Calculated properties

With B3LYP, we obtain for MgZnS₂ (space group P4̄m2, No. 115) a high-frequency dielectric constant of 4.39, a frequency of the lowest Γ-point optical mode of 115 cm^-1 and a highest zone-centre vibrational frequency including the LO shift of 410 cm^-1.
With r2SCANh, we obtain for YAB (YAl3(BO3)4) (space group R32) a high-frequency dielectric constant of 3.01, a frequency of the lowest Γ-point optical mode of 84 cm^-1 and a highest zone-centre vibrational frequency including the LO shift of 1486 cm^-1.
With DFT (r2SCAN), we obtain for CdMoTeO6 (space group P-421m) a high-frequency dielectric constant of 4.46.
Calculations on Mg₂Sn₂AsP₃ (space group C2, No. 5) with r2SCANh yield a high-frequency dielectric constant of 8.01, a frequency of the lowest Γ-point optical mode of 85 cm^-1 and a highest zone-centre vibrational frequency including the LO shift of 386 cm^-1.
Calculations on NiSb₂O₄ (space group P4₂/mbc, No. 135) with HSE06, on the structure from r2SCAN yield a high-frequency dielectric constant of 4.57.
Calculations on MgCd₂Te₃ (space group Cc, No. 9) with HSEsol yield a high-frequency dielectric constant of 6.31, a frequency of the lowest Γ-point optical mode of 32 cm^-1 and a highest zone-centre vibrational frequency including the LO shift of 266 cm^-1.
Calculations on zircon (ZrSiO₄) with hybrid DFT (HSE06) yield a high-frequency dielectric constant of 3.68, a frequency of the lowest Γ-point optical mode of 146 cm^-1 and a highest zone-centre vibrational frequency including the LO shift of 1110 cm^-1. Measurements on it find an electronic permittivity of 3.84 (zircon, above 10^12 Hz).
Calculations on monoclinic Ga₂Se₃ with r2SCANh yield a high-frequency dielectric constant of 6.56, a frequency of the lowest Γ-point optical mode of 56 cm^-1 and a highest zone-centre vibrational frequency including the LO shift of 304 cm^-1. Experiment gives Ga2Se3 (phase not stated) an electronic permittivity of 8.9.
With DFT (r2SCAN), we obtain for Y₉AlGe₃S₂₁ (space group R3, No. 146) a high-frequency dielectric constant of 6.64, a frequency of the lowest Γ-point optical mode of 48 cm^-1, a highest zone-centre vibrational frequency including the LO shift of 435 cm^-1 and an average frequency ω_avg of the polar lattice vibrations of 175 cm^-1.
Calculations on LaBiO3 (space group R3c) with r2SCANh yield a high-frequency dielectric constant of 4.76, a frequency of the lowest Γ-point optical mode of 85 cm^-1 and a highest zone-centre vibrational frequency including the LO shift of 567 cm^-1.
With DFT (r2SCAN), we obtain for wurtz-stannite Cu₂MgSiSe₄ a high-frequency dielectric constant of 7.04, a frequency of the lowest Γ-point optical mode of 45 cm^-1, a highest zone-centre vibrational frequency including the LO shift of 433 cm^-1 and a 1/ε∞ − 1/ε_0 of 0.0307.
With r2SCANh, we obtain for K₄LiNb₅O₁₅ (space group Pm, No. 6) a high-frequency dielectric constant of 4.48, a frequency of the lowest Γ-point optical mode of -53 cm^-1 and a highest zone-centre vibrational frequency including the LO shift of 932 cm^-1.
Calculations on BaZnO₂ (space group P3₁21, No. 152) with HSEsol yield a high-frequency dielectric constant of 3.65, a frequency of the lowest Γ-point optical mode of 75 cm^-1 and a highest zone-centre vibrational frequency including the LO shift of 653 cm^-1.
With HSE06, on the structure from r2SCAN+U, we obtain for Gd2ZnTiO6 (space group P21/c) a high-frequency dielectric constant of 4.62.
Calculations on CrTaO₄ (space group I4₁md, No. 109) with HSE06, on the structure from r2SCAN+rVV10 yield a high-frequency dielectric constant of 4.95.
With r2SCAN0, we obtain for Ag₂TeF₆ (space group P4₂/mnm, No. 136) a high-frequency dielectric constant of 2.66, a frequency of the lowest Γ-point optical mode of -193 cm^-1 and a highest zone-centre vibrational frequency including the LO shift of 529 cm^-1.
With PBE0, we obtain for δ-SrSiO₃ a high-frequency dielectric constant of 2.64, a frequency of the lowest Γ-point optical mode of 55 cm^-1 and a highest zone-centre vibrational frequency including the LO shift of 1090 cm^-1.
Calculations on Cu₂Ga₂Te₃S (space group C2, No. 5) with HSEsol yield a high-frequency dielectric constant of 8.95, a frequency of the lowest Γ-point optical mode of 63 cm^-1 and a highest zone-centre vibrational frequency including the LO shift of 344 cm^-1.
Calculations on ZnWO4 (space group P2/c) with hybrid DFT (HSE06) yield a high-frequency dielectric constant of 4.44, a frequency of the lowest Γ-point optical mode of 84 cm^-1 and a highest zone-centre vibrational frequency including the LO shift of 927 cm^-1.
With HSEsol, we obtain for Cs2Te3 (space group Cmc21) a high-frequency dielectric constant of 6.57, a frequency of the lowest Γ-point optical mode of 31 cm^-1 and a highest zone-centre vibrational frequency including the LO shift of 176 cm^-1.
With PBEsol+U, on the structure from r2SCAN, we obtain for Cd2InMo3Se8 (space group R-3m) a high-frequency dielectric constant of 9.30.
With r2SCANh, we obtain for Pr2SiO4(CN2) (space group P-1) a high-frequency dielectric constant of 3.62, a frequency of the lowest Γ-point optical mode of 64 cm^-1 and a highest zone-centre vibrational frequency including the LO shift of 2156 cm^-1.
With DFT (r2SCAN), we obtain for LuMoO₄ (space group P1̄, No. 2) a high-frequency dielectric constant of 5.56.
Calculations on HgZn₂Se₃ (space group Cc, No. 9) with r2SCANh yield a high-frequency dielectric constant of 7.20, a frequency of the lowest Γ-point optical mode of 31 cm^-1 and a highest zone-centre vibrational frequency including the LO shift of 239 cm^-1.
With r2SCANh, we obtain for InGa₃O₆ (space group Cm, No. 8) a high-frequency dielectric constant of 3.67, a frequency of the lowest Γ-point optical mode of 91 cm^-1 and a highest zone-centre vibrational frequency including the LO shift of 796 cm^-1.
Calculations on thortveitite-type Mg₂As₂O₇ with r2SCANh yield a high-frequency dielectric constant of 2.88, a frequency of the lowest Γ-point optical mode of -70 cm^-1 and a highest zone-centre vibrational frequency including the LO shift of 1106 cm^-1.
With HSE06+D3, we obtain for YAgS₂ (space group R3m, No. 160) a high-frequency dielectric constant of 5.90, a frequency of the lowest Γ-point optical mode of 28 cm^-1 and a highest zone-centre vibrational frequency including the LO shift of 376 cm^-1.
Calculations on KBaCoF₆ (space group F4̄3m, No. 216) with r2SCAN+U yield a high-frequency dielectric constant of 2.40, a frequency of the lowest Γ-point optical mode of 86 cm^-1 and a highest zone-centre vibrational frequency including the LO shift of 626 cm^-1.
Calculations on wurtzite GaN (space group P6₃mc, No. 186) with DFT (r2SCAN) yield a high-frequency dielectric constant of 5.40. When it is measured, the electronic permittivity is 5.35.
Calculations on LuAsO₄ (space group I4₁/amd, No. 141) with hybrid DFT (HSE06) yield a high-frequency dielectric constant of 3.24, a frequency of the lowest Γ-point optical mode of 104 cm^-1 and a highest zone-centre vibrational frequency including the LO shift of 959 cm^-1.
With hybrid DFT (HSE06), we obtain for ThTi₂O₆ (space group C2/c, No. 15) a high-frequency dielectric constant of 4.79, a frequency of the lowest Γ-point optical mode of 75 cm^-1 and a highest zone-centre vibrational frequency including the LO shift of 833 cm^-1.
With DFT (r2SCAN), we obtain for PbLu₂Se₄ (space group Pnma, No. 62) a high-frequency dielectric constant of 8.24, a frequency of the lowest Γ-point optical mode of 18 cm^-1 and a highest zone-centre vibrational frequency including the LO shift of 220 cm^-1.